Calculated properties

HSE06 on r²SCAN geometries run on low-density a-InGaZnO4 model with ρ = 4.75 g·cm⁻³, Zn atom (bonded to 4 O at 1.89 to 2.10 Å), undefected host, quenched structure no. 8 (remark: such values missed their lab check; a learned potential made the glass) finished: ⁶⁷Zn NQCC (C_Q) = -22.1 MHz
RPBE//rev-vdW-DF2 run on reaction Ru(C2H5)Cp(CO)2* → Ru(CH3CH)Cp(CO)2* + H* on Ru(10-15) finished: activation barrier relative to the adsorbed reactant = 0.24 eV, E_TS − E(gas-phase reactant) = -0.45 eV
DD-PBE0 on HSE06 geometries run on 4H-silicon carbide, carbon-on-silicon antisite neighboring the silicon vacancy, 4H polytype, charge -1, spin 3/2, on the hexagonal site of Si and the quasi-cubic site of Si, about Cs symmetry, nucleus: Si with 4 C at 1.82 to 1.90 Å, 3.79 Å from the atom with the most spin, mean of 2 alike (remark: the isotropic part lacks core polarization) finished: A_iso(²⁹Si) = 9.21 MHz, silicon-29 dipolar hyperfine coupling constant (A∥ − A_iso)/2 = -0.22 MHz
CCSD(T)//ωB97X-D3(BJ) run on loss of H⁻ from CH2NH2 on gas-phase electron attachment to leave neutral NH2CH, parent molecule: aminomethyl radical (remark: not checked against measurements) finished: thermodynamic energy threshold E_thr at 0 K = 2.36 eV
r2SCAN meta-GGA run on Li3Al2 (R-3m), r2SCAN structure finished: average Fermi velocity = 9.94 ×10⁵ m/s
HSE06 hybrid DFT run on Si2N2O (Cmc21), N on O's site next to a vacancy of O, charge 0, spin 1/2, about Cs symmetry, nucleus: N with 3 Si at 1.72 to 1.75 Å, 2.62 Å from the atom with the most spin, mean of 2 alike finished: p-projected spin magnetization within the atom's PAW sphere = 0.040 electrons
PBEsol ΔSCF on r²SCAN+rVV10 geometries run on dimerized Si(100) (2×1) with a monolayer of H, one on each dimer atom, S atom (in F4S, which has no bond to the surface; bonded to 4 F) of reacted SF6 (split into F4S (with no bond to the surface) and 2 × F (on Si)), surface coverage 0.85 nm⁻² (remark: its lab check passed, but had no case like this; other products may be lower; less sure, as electrons probably drifted into a level that the hole pulls down; a charge-transfer final state, so the main line may lie higher) finished: S 2p3/2 BE (vs. E_vac of the adsorbate-free surface, one-point calibration to experiment) = 173.69 eV
r²SCAN+rVV10 run on one Pt atom on free-standing graphene with a divacancy whose 4 rim atoms are each terminated by one H (remark: this method missed its lab check; the highest hop lies on one face, not in the crossing) finished: saddle-point energy for permeation relative to the free atom = -1.46 eV, relative energy of the pass-through transition state (zero: Pt atom in its bulk) = 4.65 eV, transition-state energy for passing through the sheet, relative to an adatom on the pristine sheet = 0.29 eV